Calculated properties

Calculations on p-type conduction in trigonal CaZn₂As₂ [No. 164] with HSE06 + spin-orbit coupling yield a Seebeck coefficient at 300 K (doping 1e+18 per cm³) of 368 μV/K, a Seebeck coefficient at 300 K (doping 1e+19 per cm³) of 197 μV/K and a Seebeck coefficient at 300 K (doping 1e+20 per cm³) of 74 μV/K.